Task: estimate the HSE06 on r2SCAN geometries result for an In atom (neighbours O at 2.05, 2.12, 2.18, 2.19 and 2.22 Å; nearest metal Zn at 3.06 Å; 4.6 Å from the defect) at an O vacancy with one H 2.5 Å away (charge 0; as H on metal; the missing O was bonded to 3 In; the metals nearest to the vacant site are In at 2.1 Å, In at 2.1 Å, In at 2.2 Å, Zn at 2.9 Å and Ga at 3.5 Å) in InGaZnO4 quenched into the amorphous state at 3 K ps⁻¹ (remark: a learned potential made the glass; it may ionize in a larger cell; this form is never the stable one in HSE06).
Answer: s contribution to the local spin moment in the PAW sphere 0.006 electrons, np↑ − np↓ within the atomic PAW sphere 0.004 electrons and net spin of d character in the atom's projector augmented-wave sphere 0.001 electrons